CoNi2Cu in R-3m, (11-20) surface, 7.4 Å film by BEEF-vdW (remark: doubtful: it includes the strain energy of another functional's geometry) => γ_surf 2.10 J/m^2
Ta2Mo4BC3 in Amm2 by PET-MAD-S 1.6 (machine-learned potential) => Hill-averaged shear modulus G_H 106.4 GPa, E_VRH 283.3 GPa, maximum phonon frequency at Γ (simulation cell) 635.4 cm^-1, VRH Poisson's ratio 0.331, polycrystalline longitudinal sound velocity 6.052 km/s, transverse sound velocity v_t of the polycrystalline aggregate 3.039 km/s